When lithium silver hydride (Li2AgH3) [C2/m, monoclinic] is calculated with DFT-PBE, the mean distance from the H site to its first shell of neighbours is 2.053 Å.